Task: estimate the r2SCAN result for Mg9YZn2 (space group I41/amd).
Answer: avg. Bader vol. (Y) 23.9 Å3, avg. Bader vol. (Mg) 12.0 Å3 and avg. Bader vol. (Zn) 54.0 Å3

Q: What does r2SCAN give for NbRh6Zn5 (space group Cmmm)?
A: The principal component of the electric field gradient at the niobium site is 0.48 ×10²¹ V/m², the EFG asymmetry (Nb) is 0.18, the absolute value of eQV_zz/h at the niobium nucleus is 3.72 MHz and the highest-frequency Nb NQR line is 0.619 MHz.